DFT results

cubic barium titanium oxide, gap: own, wavelength: 248, period: 100, width: 30, height: 150; Meep, on r²SCAN with the gap of VASP's r²SCAN; wire grid's extinction ratio at 248 nm: 20.1 dB; wire grid's transmittance at 248 nm: 43 %
HfCuSi (Pnma), gap: HSE06, wavelength: 248, period: 100, width: 30, height: 150; Meep, on r²SCAN; wire grid's extinction ratio at 248 nm: 35.6 dB; wire grid's transmittance at 248 nm: 44 %
TiSnO4 (Cmmm); Meep, on r²SCAN with the gap of HSE06; wire grid's extinction ratio at 248 nm: 14.5 dB; wire grid's transmittance at 248 nm: 50 %